Simulation summary

wurtzite GaN (space group P63mc), N on Ga's site, charge +1, spin 1/2, about C3v symmetry, nucleus: Ga with 4 N at 1.93 to 1.94 Å, 4.9 Å from the atom with the most spin | PBEsol on HSE06 geometries (remark: rough, as it's sensitive to the k-mesh; the isotropic part lacks core polarization) | isotropic hf interaction constant a of ⁶⁹Ga: 11.5 MHz | anisotropic part (A∥ − a_iso)/2 of the ⁶⁹Ga hyperfine interaction: 0.97 MHz